According to HSE06 hybrid DFT, a (110) slab of La2H5 in I41/amd, #141 (film 3.9 angstroms in thickness) has a work function φ of 1.90 eV.